{"compound": "monoclinic SrMgTi2SnO8", "space_group": "Cm, no. 8", "method": "LAK", "remark": "doubtful: it includes the strain energy of another functional's geometry", "energy of formation [eV/atom]": -2.95}
{"compound": "Zn4InGaO7", "space_group": "P63/mmc", "system": "+2.4% biaxial strain in the (0001) plane, other dimensions held", "method": "GGA-PBEsol", "theoretical band gap [eV]": 0.89, "observed": "Zn4InGaO7 (amorphous): optical gap 2.85 eV (298 K, nominal target composition, film Zn content differs, Tauc plot)"}
{"compound": "orthorhombic Ta6Te3S", "space_group": "Amm2, no. 38", "system": "uniaxial [010] strain of -2%", "method": "HISS+SOC", "theoretical band gap [eV]": 0.00}
{"compound": "NiAg", "space_group": "R-3m", "method": "PET-OMat-S (machine-learned potential)", "shear modulus (Hill average) [GPa]": 39.95, "Young's modulus (Hill average) [GPa]": 108.3, "elastic constant C11 [GPa]": 200.9, "elastic constant C12 [GPa]": 103.1, "elastic constant C13 [GPa]": 80.29, "elastic constant C33 [GPa]": 197.6}
{"compound": "orthorhombic Cs2TiSe3", "space_group": "Cmcm, no. 63", "method": "GGA-PBEsol", "remark": "doubtful", "static permittivity": 16.1}
{"compound": "cubic Sc3InN4", "space_group": "Pm-3m, no. 221", "system": "uniaxial [111] strain of -1%", "method": "GGA-PBEsol", "theoretical band gap [eV]": 0.36}
{"compound": "orthorhombic Co2PtNiAlSi", "space_group": "I212121, no. 24", "system": "(100) in-plane biaxial strain of -1.5%", "method": "GGA-PBEsol", "density of states within about 0.4 eV of the Fermi level [states/eV per atom]": 0.975, "energy relative to the unstrained cell [meV/atom]": 4.923, "mean in-plane stress, positive in tension [GPa]": -3.975}
{"compound": "pyrochlore Lu2Ti2O7", "space_group": "Fd-3m, no. 227", "system": "P = 6 GPa", "method": "r2SCAN meta-GGA", "lowest optical phonon at the zone centre (negative if imaginary) [cm⁻¹]": 32.20, "mean electronic relative permittivity": 5.471, "long-wavelength refractive index (mean over directions)": 2.339, "birefringence (extraordinary less ordinary index)": 0.000}
{"compound": "monoclinic RhCo3Pt2", "space_group": "P2/m, no. 10", "method": "GGA-PBEsol", "longitudinal speed of sound in a polycrystal [km/s]": 5.287, "transverse speed of sound in a polycrystal [km/s]": 2.901, "elastic Debye temperature [K]": 412.6}
{"compound": "orthorhombic MgHg2S3", "space_group": "Immm, no. 71", "method": "r2SCAN meta-GGA", "density of states within about 0.2 eV of the Fermi level [states/eV per atom]": 0.225}
{"compound": "Ga2SeS", "space_group": "P3m1", "system": "+1.5% uniaxial strain along [1-100], other dimensions held", "method": "r2SCANh", "theoretical smallest direct gap [eV]": 2.177}
{"compound": "rhombohedral YNi2Zn", "space_group": "R-3m, no. 166", "method": "GGA-PBEsol", "energy of formation [eV/atom]": -0.38}
{"compound": "beta-WB", "space_group": "Cmcm, no. 63", "system": "uniaxial [001] strain of +1%", "method": "HSE06 hybrid DFT", "remark": "without LO-TO splitting", "top optical phonon [cm-1]": 646}
{"compound": "tetragonal Ca2SnSiAs4", "space_group": "I-4, no. 82", "method": "HSE06 hybrid DFT", "theoretical smallest direct gap [eV]": 1.757, "hole mass (harmonic mean over directions) [m_e]": 0.326}
{"compound": "orthorhombic SiTe", "space_group": "Cmc21, no. 36", "system": "(010) in-plane biaxial strain of -1%", "method": "r2SCAN+D3(BJ)", "theoretical band gap [eV]": 0.66, "observed": "unstrained SiTe (amorphous): optical gap 1.24 eV (mobility edge to mobility edge transition, pump-probe reflectivity)"}
{"compound": "tetragonal Zr8LiPdAg2", "space_group": "I4/mmm, no. 139", "method": "HSE06 hybrid DFT", "theoretical band gap [eV]": 0.00}
{"compound": "Mo4Pt3Cu", "space_group": "Cmm2", "method": "r2SCAN+rVV10", "density of states within about 0.2 eV of the Fermi level [states/eV per atom]": 0.618}
{"compound": "S", "space_group": "Cmcm", "system": "at 6 GPa", "method": "HSE06+D3", "lattice constant a [Å]": 8.848, "lattice constant b [Å]": 4.747, "lattice constant c [Å]": 3.697, "density [g/cm³]": 2.743, "mean distance to the nearest neighbour [Å]": 1.851, "shortest distance from S to its first shell of neighbours [Å]": 1.851, "observed": "S (α, orthorhombic, Fddd) at ambient pressure: density 2 g/cm³"}
{"compound": "orthorhombic Cs2AuAs", "space_group": "Cmcm, no. 63", "system": "P = 6 GPa", "method": "r2SCAN meta-GGA", "lowest optical phonon at the zone centre (negative if imaginary) [cm⁻¹]": 47.48}
{"compound": "orthorhombic Sr2AgAuCu2Si4", "space_group": "C222, no. 21", "method": "HSE06 hybrid DFT", "theoretical band gap [eV]": 0.00}
{"compound": "RuB2-type OsB2", "system": "(001) in-plane biaxial strain of +2%", "method": "rev-vdW-DF2", "density of states within about 0.2 eV of the Fermi level [states/eV per atom]": 0.216}
{"compound": "Y3Ga5O4", "space_group": "C2", "method": "r2SCAN meta-GGA", "volume [Å³/atom]": 17.8}
{"compound": "LaZnAl", "space_group": "Imm2", "method": "GGA-PBEsol", "energy of formation [eV/atom]": -0.42}
{"compound": "orthorhombic Sr3CaO4", "space_group": "Cmmm, no. 65", "method": "r2SCAN meta-GGA", "hole mass (harmonic mean over directions) [m_e]": 0.906}